Computed values

| Crystal | Symmetry | Functional | Result |
|---|---|---|---|
| Ba2Ti2O5 | Pmmm, #47 | r2SCAN+U | plasma frequency 2.21 eV; Fermi velocity v_F (rms) 4.45 ×10⁵ m/s; interconnect figure of merit ρλ 49.5 ×10⁻¹⁶ Ω m²; minimum plasma frequency 1.08 eV; largest principal plasma frequency 3.15 eV; ρλ along the most favorable axis 29.8 ×10⁻¹⁶ Ω m² |
| La5AuGa4 | P4/mmm | r2SCAN | plasma frequency 3.06 eV; Fermi velocity v_F (rms) 3.64 ×10⁵ m/s; interconnect figure of merit ρλ 23.5 ×10⁻¹⁶ Ω m²; minimum plasma frequency 2.33 eV; largest principal plasma frequency 3.37 eV; ρλ along the most favorable axis 20.4 ×10⁻¹⁶ Ω m² |
| BaSrIr2Si2 | P4mm, #99 | r2SCAN+rVV10 | plasma frequency 2.88 eV; Fermi velocity v_F (rms) 4.13 ×10⁵ m/s; interconnect figure of merit ρλ 25.7 ×10⁻¹⁶ Ω m²; minimum plasma frequency 2.62 eV; largest principal plasma frequency 3.33 eV; ρλ along the most favorable axis 19.5 ×10⁻¹⁶ Ω m² |
| Ca3RuIn3Sn2 | P-62m, #189 | r2SCAN | plasma frequency 2.72 eV; Fermi velocity v_F (rms) 3.38 ×10⁵ m/s; interconnect figure of merit ρλ 24.9 ×10⁻¹⁶ Ω m²; minimum plasma frequency 2.01 eV; largest principal plasma frequency 3.76 eV; ρλ along the most favorable axis 13.9 ×10⁻¹⁶ Ω m² |
| Au5Sb4 | I4/m, #87 | r2SCAN+rVV10 | plasma frequency 5.47 eV; Fermi velocity v_F (rms) 7.75 ×10⁵ m/s; interconnect figure of merit ρλ 14.2 ×10⁻¹⁶ Ω m²; minimum plasma frequency 4.01 eV; largest principal plasma frequency 7.59 eV; ρλ along the most favorable axis 8.63 ×10⁻¹⁶ Ω m² |
| Fe3CoRh12 | P4/mmm, #123 | r2SCAN | plasma frequency 4.40 eV; Fermi velocity v_F (rms) 3.60 ×10⁵ m/s; interconnect figure of merit ρλ 10.1 ×10⁻¹⁶ Ω m²; minimum plasma frequency 3.71 eV; largest principal plasma frequency 4.71 eV; ρλ along the most favorable axis 8.99 ×10⁻¹⁶ Ω m² |
| CaCu3Ir4O12 | Im-3, #204 | r2SCAN | plasma frequency 1.65 eV; Fermi velocity v_F (rms) 1.78 ×10⁵ m/s; interconnect figure of merit ρλ 35.5 ×10⁻¹⁶ Ω m²; spin polarization of the current -92 % |
| Ag2AuZn8 | C2/m, #12 | r2SCAN | plasma frequency 6.22 eV; Fermi velocity v_F (rms) 9.73 ×10⁵ m/s; interconnect figure of merit ρλ 13.2 ×10⁻¹⁶ Ω m²; minimum plasma frequency 5.30 eV; largest principal plasma frequency 6.67 eV; ρλ along the most favorable axis 11.7 ×10⁻¹⁶ Ω m² |
| Ta2NbGe6 | C222, #21 | r2SCAN | plasma frequency 3.68 eV; Fermi velocity v_F (rms) 4.36 ×10⁵ m/s; interconnect figure of merit ρλ 17.6 ×10⁻¹⁶ Ω m²; minimum plasma frequency 3.57 eV; largest principal plasma frequency 3.82 eV; ρλ along the most favorable axis 16.4 ×10⁻¹⁶ Ω m² |
| Sc8GeP3Se4 | R-3m, #166 | r2SCAN | plasma frequency 3.99 eV; Fermi velocity v_F (rms) 5.88 ×10⁵ m/s; interconnect figure of merit ρλ 18.9 ×10⁻¹⁶ Ω m²; minimum plasma frequency 3.40 eV; largest principal plasma frequency 4.25 eV; ρλ along the most favorable axis 16.9 ×10⁻¹⁶ Ω m² |
| ZnRu2O6 | P321, #150 | r2SCAN | plasma frequency 0.74 eV; Fermi velocity v_F (rms) 1.45 ×10⁵ m/s; interconnect figure of merit ρλ 149 ×10⁻¹⁶ Ω m²; minimum plasma frequency 0.65 eV; largest principal plasma frequency 0.90 eV; ρλ along the most favorable axis 91.2 ×10⁻¹⁶ Ω m² |
| MnIr6Al5 | Cmmm, #65 | r2SCAN | plasma frequency 4.16 eV; Fermi velocity v_F (rms) 8.23 ×10⁵ m/s; interconnect figure of merit ρλ 25.4 ×10⁻¹⁶ Ω m²; minimum plasma frequency 3.96 eV; largest principal plasma frequency 4.48 eV; ρλ along the most favorable axis 22.3 ×10⁻¹⁶ Ω m² |